{"compound": "F_O in a-InGaZnO4", "system": "O site, originally CN = 3 with r(O–Ga) = 1.85, 1.86 Å and r(O–Zn) = 2.11 Å", "method": "DD-PBE0", "remark": "a learned potential made the glass; not checked against measurements; one site in one model", "Fermi level, counted upwards from the conduction band minimum, at which the ion takes two electrons and parts into a neutral O vacancy and a distant ion (charge +1) [eV]": 0.12}
{"compound": "Ge(111), with one H on each top Ge atom", "system": "etch step (*Ge)SiH2F + HCl(g) → *GeH + SiH2ClF(g) (HCl breaking the last Si-Ge back bond), 1.25 nm² cell", "method": "transition-state theory on RPBE//r2SCAN+rVV10", "remark": "r2SCAN+rVV10 missed its lab check on barriers", "log10 of the reaction rate per free site in s⁻¹ from the gas phase at 1 Torr and 25 °C": -21.0, "log10 of the reaction rate per free site in s⁻¹ from the gas phase at 1 Torr and 250 °C": -11.0, "log10 of the reaction rate per free site in s⁻¹ from the gas phase at 1 Torr and 600 °C": -5.6}
{"compound": "hydroxylated monoclinic ZrO2(-111) surface (4.5 bridging OH/nm²)", "system": "surface O atom (bonded to 3 Zr, and to Cl of the adsorbate; 0.9 Å below the adsorbate-free surface's top heavy atom) beside intact adsorbed ClF3, θ = 0.75 nm⁻²", "method": "r2SCAN+rVV10", "remark": "at best metastable, as a reacted form is lower", "smallest bond length d(O–Zr) [angstrom]": 2.19, "maximum O–Zr bond length [angstrom]": 2.49, "oxygen–chlorine bond distance to the adsorbate [angstrom]": 1.91}
{"compound": "a-InGaO (In:Ga = 2:1)", "system": "In atom (bonded to 6 O; 2.96 Å from the defect) at an O vacancy holding two H (charge 0; as two H on metals; the missing O was bonded to 1 In and 2 Ga; nearest metals Ga at 1.9 Å, Ga at 2.0 Å, In at 2.5 Å, In at 3.1 Å and In at 3.3 Å)", "method": "HSE06 on r2SCAN geometries", "remark": "such values missed their lab check, which had only other elements; a learned potential made the glass", "nuclear quadrupole interaction constant C_Q(¹¹⁵In) [MHz]": 197}
{"compound": "wurtzite GaN", "space_group": "P63mc", "system": "Mo on Ga's site, charge +2, spin 1/2, about Cs symmetry, nucleus: Ga with 4 N at 1.91 to 2.02 Å, 3.25 Å from the atom with the most spin, mean of 2 alike", "method": "DD-PBE0 on HSE06 geometries", "remark": "the isotropic part lacks core polarization", "isotropic hf interaction constant a of ⁶⁹Ga [MHz]": 63.1, "b(⁶⁹Ga) (axial hf term, A∥ = a + 2b) [MHz]": 4.75}
{"compound": "protolytic elimination of HI from HfHI3 + H2 to form HfH2I2 in the gas phase", "method": "CCSD(T)//ωB97X-D3(BJ)", "remark": "the same calculation in ωB97M-V missed its lab check on transition metals' reaction enthalpies", "heat of reaction ΔH at 298 K [kJ mol⁻¹]": 193.2}
{"compound": "bare Ir(111)", "system": "ordered monolayer of the alcohol C8H18O (R-OH → RO* + ½ H2, R = octyl), 3.93 molecules per nm², 1 per cell", "method": "BEEF-vdW on rev-vdW-DF2 geometries", "remark": "not checked against measurements; a thicker slab probably binds a little more strongly", "ΔE_rxn per molecule (vs uncoated surface + gas, negative if favourable) [eV]": -0.17}
{"compound": "beta-silicon nitride", "system": "rhodium replacing silicon, charge -1, spin 1, about C1 symmetry, nucleus: N with 2 Si at 1.66 Å and 1 Rh at 1.99 Å, 1.99 Å from the atom with the most spin", "method": "HSE06 hybrid DFT", "principal component of A(¹⁴N) with the smallest absolute value [MHz]": 3.01, "intermediate-magnitude principal value of the ¹⁴N hyperfine tensor [MHz]": 4.88, "¹⁴N HFC tensor principal value of greatest magnitude [MHz]": 12.6, "core spin-polarisation contribution to the ¹⁴N Fermi contact term [MHz]": -2.88}